DFT results

α-In2Se3-type In2S3 bilayer with AbBcA BaCcB stacking and the fourfold-coordinated cations of both layers away from the interface, layers pressed together at 1 GPa, registry given from bottom to top, anions as capital letters by rev-vdW-DF2 with spin-orbit coupling (remark: not checked against measurements; a layer's own planes slip at some shifts, so it may keep its form only by symmetry) -> valence band maximum relative to the vacuum above (at 0.41 of the way from Γ to K) -5.524 eV, share of the valence band maximum on layer 1 from the bottom 50 %, share of the valence band maximum on layer 2 from the bottom 50 %, conduction band minimum relative to the vacuum above (at Γ) -4.734 eV, share of the conduction band minimum on layer 1 from the bottom 50 %, share of the conduction band minimum on layer 2 from the bottom 50 %